* tetragonal Ac1 N4 V1 Zn2 (I-42m), uniaxial [001] strain of +2%, laterally clamped: r2SCAN nearest-neighbor distance averaged over all atoms 1.986 Å, shortest bond length from Zn to its first coordination sphere 2.101 Å, first-shell Zn bond distance (max.) 2.101 Å
* titanium(IV) oxide-II, shear strain of +5.4% between the [001] and [100] directions: r2SCAN nearest-neighbor distance averaged over all atoms 1.872 Å, shortest bond length from O to its first coordination sphere 1.857 Å, first-shell O bond distance (max.) 2.122 Å
* SrPdH4 (Immm), +3% shear strain between [001] and [100]: r2SCAN nearest-neighbor distance averaged over all atoms 1.807 Å, shortest bond length from H to its first coordination sphere 1.632 Å, first-shell H bond distance (max.) 1.632 Å
* tetragonal Ca3 Ga1 Hg2 (P4/mmm), at the lattice parameters of Ca3Ag2Ga: PBEsol nearest-neighbor distance averaged over all atoms 3.135 Å, mean bond length between the Hg site and its 8 nearest neighbours 3.164 Å
* cubic C4 V3 Zr1 (Pm-3m), at the lattice parameters of TaV3C4: PBEsol nearest-neighbor distance averaged over all atoms 2.111 Å, mean bond length between the Zr site and its 6 nearest neighbours 2.111 Å
* trigonal C3 Ti1 V1 W1 (P3m1), (10-10) in-plane biaxial strain of +1%, no out-of-plane cell relaxation: r2SCAN nearest-neighbor distance averaged over all atoms 2.137 Å, shortest bond length from W to its first coordination sphere 2.165 Å, first-shell W bond distance (max.) 2.177 Å
* Ni2AlSi (Fm-3m), on the lattice of Ru2AlSi: r2SCAN nearest-neighbor distance averaged over all atoms 2.541 Å, mean bond length between the Ni site and its 8 nearest neighbours 2.541 Å
* trigonal Al1 N4 Sc2 Y1 (P3m1), at the lattice parameters of Sc2InAlN4: r2SCAN nearest-neighbor distance averaged over all atoms 2.015 Å, mean bond length between the Y site and its 4 nearest neighbours 2.193 Å